First-principles data

formula & system & functional & remark & average E$_{ads}$ at 3.8 adsorbates/nm², negative for exothermic adsorption [eV] & average E$_{ads}$ at 4.4 adsorbates/nm², negative for exothermic adsorption [eV] \\
\hline
adlayer of dmbd on Ru(0001) & 1.59 nm² cell, dmbd: 2,3-dimethylbutadiene & r²SCAN+rVV10//rev-vdW-DF2 & not checked against measurements; a forced packing, past saturation & -1.44 & -0.76 \\